Calculated properties

r²SCAN+rVV10 gives the reaction OH* + OctSH → C8H17S* + H2O (OctSH = 1-octanethiol) on methylated amorphous SiO2 with 2.8 Si-CH3/nm² and 1.4 OH/nm² (model of SiOCH) (2.90 nm² cell) (remark: not checked against measurements; one patch of a glass that a learned potential made; the slab may have a lower form) an E(adsorbed products) − E(separated reactants) of -0.08 eV, an energy of the separated products relative to the separated reactants of 0.14 eV and a desorption energy of the gaseous by-product of 0.22 eV. harmonic transition-state theory on r²SCAN+rVV10//rev-vdW-DF2 gives the reaction AlH2(EtCp)* → AlH2* + (EtCp)* on Al/Ir-terminated IrAl(110) (remark: the same calculation in rev-vdW-DF2 missed its lab check on barriers; a bond is so stretched that an adsorbate may be little more than its pieces; a pose with a barely broken bond is lower; the path may rise further; only an estimate, as no saddle converged) a log10(k_f/s⁻¹) at 200 °C of 11.8, a log10(k_f/s⁻¹) at 300 °C of 11.8 and a log10(k_f/s⁻¹) at 400 °C of 11.9. r²SCAN+rVV10 gives (2,4-dimethylpentadienyl)(ethylcyclopentadienyl)ruthenium adsorbed on bare RuO2(110) (coverage 0.85 per nm², intact) (remark: the slab's magnetism is unchecked; the slab's magnetism is probably much exaggerated) a surface distortion energy of 0.25 eV, an adsorbate deformation energy of 1.39 eV, an interaction energy of the deformed adsorbate and surface of -3.58 eV and a non-local van der Waals contribution to the adsorption energy of -0.92 eV. PBE0-D3(BJ) on r²SCAN+rVV10 geometries gives the reaction Si-N + H2 → Si-H + H-N of one molecule with one Si-N bond in hydrogenated amorphous silicon carbonitride (SiCN:H) with 39% H (modelled as Si36N22C28H54) (at one 1.75 Å bond picked for a low transition state, with the attacked Si bonded to 2 N and 2 C, and the leaving N to 1 H and 2 Si at angles of 108° and 115° to the bond) (remark: the glass is a bond-switching model; the attacked bond doesn't fully break) a computed Γ-point band gap of the product supercell of 5.44 eV.